Computed values

GGA-PBEsol run on Al2CoFe(110) slab (#225), 10.0 Å film finished: mean distance to the nearest neighbour = 2.435 Å, distance between the film's outermost nuclei = 8.196 Å, shortest distance between two atoms = 2.407 Å